aluminum antimonide, vacant Sb lattice site, N$_{defect}$ = 1e20 cm^-3, charge state +3, free-carrier scattering omitted
functional: PBEsol (partly with r2SCAN force constants) + T-matrix and Boltzmann transport
remark: the same calculation in r2SCAN missed its lab check on dopants that give free carriers; the defect's scattering is probably a little low; a lower structure may have been missed; this charge state may not be the stable one
lattice thermal conductivity suppression (1 − κ$_{L}$/κ$_{L}$,0) at 300 K: 74 %
additional thermal resistivity at 300 K: 68 m K/kW

bare TiSi$_{2}$ (001) substrate (C54 phase), C atom (bonded to 3 H and C, and to Ti of the surface) of intact adsorbed C2H6, adsorbed at a surface density of 0.64 × 10¹⁴ per cm²
functional: PBEsol ΔSCF on r2SCAN+rVV10 geometries
remark: not checked against measurements; the thin slab distorts; the surface is metastable, as it has a lower form
binding-energy shift ΔE$_{B}$ of the C 1s level from that of C bound to 3 H and one C in gaseous C$_{2}$H$_{6}$ after addition of the adsorbate-free surface's work function φ: -1.63 eV

LiCu2Ge [Fm-3m]
functional: r2SCAN+SOC
remark: not checked against measurements
Fermi surface area (both spin channels included): 32.8 Å⁻²
average carrier speed at the Fermi level: 11.3 ×10⁵ m/s
Fermi-level DOS per atom: 0.226 states/(eV atom)

gas-phase reaction RhCp(CO)(PEt3) → RhCp(PEt3) + CO
functional: a collision-limit estimate on r2SCAN-D4//PBE0-D3(BJ)
remark: not checked against measurements; a ground state's spin is unsure
log10(k∞,max/s⁻¹) at 200 °C: -12.7
log10(k∞,max/s⁻¹) at 300 °C: -7.3
log10(k∞,max/s⁻¹) at 400 °C: -3.6

dried amorphous SiO2, with strained, exposed Si and 1.4 free OH per nm², reaction O-H* + PH3 → O-PH2* + H2, 1.45 nm² cell, gas at 10 Pa
functional: transition-state theory on r2SCAN+rVV10
remark: this method missed its lab check on sticking probabilities; one patch of a glass that a learned potential made; other bonds change too; the slab has a lower form; with estimated vibrations
log10(ν / s⁻¹) of the reaction out of the adsorbed state at 250 °C: 11.4
lg(k/s⁻¹) for the reaction starting from the adsorbed state, 250 °C: -19.1

CuAu-type GaInAs$_{2}$, Ru$_{\mathrm{Ga}}$, atomically ordered alloy, global-minimum geometry for each charge state q
functional: HSE
remark: not checked against measurements
relaxation volume ΔV$_{rel}$ of the +1 charge state, Fermi energy at the valence band edge: -3.7 Å³
Ω$_{rel}$ for q = +1 with E$_{F}$ at the conduction-band minimum: 12.9 Å³
strain derivative of the defect formation energy, dE_f/dε, for biaxial tension in the (001) plane, q = +1, E$_{F}$ at the VBM: -14 meV/%
strain derivative of the defect formation energy, dE_f/dε, for uniaxial tensile stress along [100] (tetragonal cell axes), q = +1, E$_{F}$ at the VBM: -7 meV/%

rearranged configuration of the OH-covered amorphous InGaZnO$_{4}$ surface after exchange of 6.9 OH groups per nm² for Cl, reaction OH(surface) + HCl(g) → Cl(surface) + H2O(g), A = 1.16 nm² per surface cell
functional: rev-vdW-DF2//r2SCAN+rVV10
remark: not checked against measurements; a rebuilt layer, which a real surface needn't reach; one patch of a glass that a learned potential made
mean differential reaction energy over the range from zero to this coverage: -0.37 eV
interval-averaged reaction energy (coverage from 5.2/nm² to the current coverage): -0.01 eV

bulk solid CaF$_{2}$ [Fm-3m], etch reaction CaF2(s) + CH3COOH(g) → CaF(CH3COO)(g) + HF(g)
functional: rev-vdW-DF2//r2SCAN+rVV10
remark: only r2SCAN+rVV10 has a lab check's verdict
overall reaction energy per atom removed: 3.78 eV